First-principles data

hexagonal Mn₃Ge in P6₃/mmc, No. 194, +1.5% uniaxial deformation along [0001] by LAK => theoretical energy band gap 0.00 eV; vs expt.: unstrained Mn3Ge (phase not stated): band gap = 0 eV (a metal, no gap)
silver copper selenide (Ag₃CuSe₂) in R32, No. 155 by HSEsol => theoretical energy band gap 0.43 eV
K₂O (potassium oxide) in Pnma, No. 62 by PBEsol => theoretical energy band gap 2.26 eV
lanthanum aluminum titanium oxide (LaAlTiO₅) in C2/c, No. 15, (001)-plane biaxial strain: +3% by B3PW91 => theoretical energy band gap 5.39 eV
YPtPdIn intermetallic in P6₃mc, No. 186 by HSE06 => theoretical energy band gap 0.00 eV
hafnium titanium palladium antimonide (Hf₂Ti₄PdSb) in Pm, No. 6 by SG4 => theoretical energy band gap 0.00 eV
FeGa3 in P42/mnm, -1.5% uniaxial strain along [100] by HSE06 => theoretical energy band gap 0.98 eV
Y8C2BiPb3 in Amm2, +1.6% biaxial strain in the (001) plane by HSE12s => theoretical energy band gap 0.00 eV
TiNiAl₆ intermetallic in C2, No. 5, under uniaxial strain of -2.4% in the [100] direction, other dimensions fixed by HSEsol => theoretical energy band gap 0.00 eV
strontium iron selenide (SrFe₂Se₄) in I4/m, No. 87 by PBEsol => theoretical energy band gap 0.00 eV
perovskite manganese titanate by HSE06 (remark: not the ground state) => theoretical energy band gap 2.50 eV
BaHOI in P63mc by HSE06 => theoretical energy band gap 4.93 eV
Ga2AlB2P5 in R3m, R3m order with 43% unlike pairs by HSE06 => theoretical energy band gap 1.51 eV
gallium aluminum indium nitride (Ga₄AlInN₆) in Cmmm, No. 65, -1.6% uniaxial deformation along [001] by r2SCAN => theoretical energy band gap 0.64 eV
FeB (iron monoboride) in Cmcm, No. 63, +1% uniaxial deformation along [010] by PBEsol+DMFT => theoretical energy band gap 0.00 eV; vs expt.: unstrained FeB (Pnma): band gap = 0 eV (a metal, no gap)
Ni₂AgPb intermetallic in P4/mmm, No. 123 by MVS => theoretical energy band gap 0.00 eV